First-principles data

| compound | system | method | remark | result |
|---|---|---|---|---|
| SiO<sub>2</sub> (amorphous, surface OH: 4.1 nm⁻²) | loss peak (mostly the symmetric C-H stretch of CH2 bonded to two C) in the infrared difference spectrum (after less before, reacting groups only, field normal to the surface, 20 cm-1 line width) of the step O-H* + O-Ru(EtCp)* → (O)2Ru* + EtCpH (earlier: Ru(EtCp)(dmpd) binds at O-H and loses dmpd as Hdmpd; dmpd = 2,4-dimethylpentadienyl), 1.5 nm² cell | r²SCAN+rVV10 | such values missed their lab check in r2SCAN+rVV10; one small patch, and a learned potential made the glass; the product may have lower forms | harmonic wavenumber 2989 cm-1 |
| otherwise H-passivated Si(001)-(2 × 1) surface | reaction GeH3SiH3(g) → GeH2SiH3* + H* (dissociative adsorption) at the two atoms of one dimer (bare Si and bare Si), 2.36 nm² cell | rev-vdW-DF2//r²SCAN+rVV10 | not checked against measurements | adsorption energy before reaction (negative if bound) -0.51 eV; reaction energy (from the separated reactants to the product) -2.49 eV |
| vacant O site with F introduced at the defect near the boundary between Al<sub>2</sub>O<sub>3</sub> and (001)-oriented Ge | 0.4 Å into the amorphous Al2O3 from interface 1, the upper (001) face of Ge against Al2O3 | r²SCAN | one site in one model; includes a wider rearrangement of the stack; the carrier is trapped on other atoms nearby; its rebonding leaves an atom further out short of a bond; not checked against measurements | binding energy (positive if bound) relative to a free F atom (charge -2 before and after) 4.84 eV |
| slab model of the orthorhombic Pca21 ZrO<sub>2</sub> (011) surface (free-standing, 6 cation layers) | polar axis c, bare | r²SCAN+rVV10 | not checked against measurements; it may have no barrier to the lower form; only metastable | mean bond length of O bound to 2 cations (at the polarization's negative face) 2.01 Å; mean Bader charge of O bound to 2 cations (at the polarization's negative face) -1.25 e; mean bond length of O bound to 3 cations (at the polarization's negative face) 2.12 Å; mean Bader charge of O bound to 3 cations (at the polarization's negative face) -1.32 e |
| Sn_3 on F-terminated TiN(111), F filling every site of the next N layer | lowest form found, unreacted with the surface | RPBE | the same calculation in r2SCAN+rVV10 missed its lab check; an idealized termination | binding energy per atom against free atoms (positive if bound) 1.72 eV |
| the gas-phase dissociative electron attachment e⁻ + S(OH)(OtBu) → S(OH) + OtBu⁻ | - | r²SCAN-D4//ωB97X-D3(BJ) | not checked against measurements | thermochemical threshold energy at 0 K 0.93 eV |
| chlorine-terminated m-HfO<sub>2</sub>(-111) with a Cl surface density of 9.2 nm⁻² | reaction Hf* + 4 Cl* + 4 CH3COOH(g) → Hf vacancy + Hf(CH3COO)4(g) + 4 HCl(g) at a top Hf atom (originally bonded to 4 O and 3 Cl), 1.31 nm² cell | r²SCAN+rVV10 | this method missed its lab check on which materials etch; includes the strain of a crowded layer; may include a rearrangement of the surface | overall reaction energy per atom removed 0.99 eV |
| bare (111) face of Cu<sub>2</sub>O | C atom (in C8H21N2Si; bonded to N and 3 C; one of 2 alike) of reacted SiH2(NHtBu)2 (split into C8H21N2Si (on Cu and O) and OH (with O from the slab, with no bond to the surface)), coverage 0.81 per nm² | r²SCAN ΔSCF on r²SCAN+rVV10 geometries | not checked against measurements; another termination may be more stable; the surface is metastable, as it has a lower form; includes a rearrangement of the slab; other products may be lower | core-level C 1s binding-energy shift (relative to C bonded to N and 3 C in gaseous SiH2(NHtBu)2) 0.20 eV; initial-state part of the C 1s shift (relative to C bonded to N and 3 C in gaseous SiH2(NHtBu)2) 1.59 eV; final-state (screening) part of the C 1s shift (relative to C bonded to N and 3 C in gaseous SiH2(NHtBu)2) -1.39 eV |